Calculated properties

(100)-oriented CuAg2Mg surface (I4/mmm), 6.0 Å thick by GGA-PBEsol → computed energy gap 0.00 eV
(111)-oriented Zn2Ni6N surface (Fm-3m), 12.5 Å thick by r2SCAN+rVV10 → computed energy gap 0.00 eV
(100)-oriented Os2NpSi2 surface (I4/mmm), 4.1 Å thick by DFT-LDA → computed energy gap 0.00 eV
(110)-oriented SnAuCu surface (F-43m), 10.7 Å thick by HSEsol → computed energy gap 0.00 eV
(110)-oriented tetragonal sodium tetrahydroborate surface (P42/nmc), 9.0 Å thick by HSE06 hybrid DFT → computed energy gap 7.26 eV
CuNi (R-3m) by r2SCAN meta-GGA → computed energy gap 0.00 eV
Ag2GeS2Se (Cmc21), (110) surface, 12.0 Å film by HSE12s → computed energy gap 2.20 eV
Pd2FeS2 (Ibam) by HSE12s → computed energy gap 0.00 eV
AgRh3NiPt4 (Fmm2) by GGA-PBEsol → computed energy gap 0.00 eV
Sn2AgRh2, (100) surface slab, ~11 Å thick, indexed on the ordered crystal's axes, outermost Rh replaced by Co by HSE06 hybrid DFT → computed energy gap 0.00 eV
ordered Ba0.5Sr0.5InAlTe4 (P422) by RS-DDH → computed energy gap 1.60 eV
CsCl-type CsH (Pm-3m) by r2SCAN meta-GGA → computed energy gap 3.15 eV [observed: CsH (Fm-3m): band gap = 4.4 eV (at zero pressure)]
CuLaSrTe3 (P21/m) by HSE06 hybrid DFT → computed energy gap 1.15 eV
AuSrP (P63/mmc) by HSE06 hybrid DFT → computed energy gap 0.00 eV
Cr3VZr2Nb6 (Cmmm) by HSE06 hybrid DFT → computed energy gap 0.00 eV
(001)-oriented InBaAs surface (Pnma), 9.5 Å thick by HSE06 hybrid DFT → computed energy gap 0.00 eV
(110)-oriented TiSc4N5 surface (I4/mmm), 6.6 Å thick by HSE06 hybrid DFT → computed energy gap 0.00 eV
MgBe2Se3 (Cc) by HSE06 hybrid DFT → computed energy gap 3.53 eV
Ti6C5, (110) surface slab, ca. 9 Å thick, outermost titanium exchanged for hafnium by HSE06 hybrid DFT → computed energy gap 0.00 eV
(10-10)-oriented SnCu2Zr surface (P63/mmc), 3.7 Å thick by HSE06 hybrid DFT → computed energy gap 0.00 eV
ZrSHBr (R3m) by GW (G₀W₀@r2SCAN) → computed energy gap 3.27 eV
AlWMoTa (I4/mmm) by HSEsol → computed energy gap 0.00 eV
Co4Pt5Cu (P4/mmm) by HSE06 hybrid DFT → computed energy gap 0.00 eV
(11-20)-oriented TlScGeCl6 surface (P312), 6.7 Å thick by HSEsol → computed energy gap 4.63 eV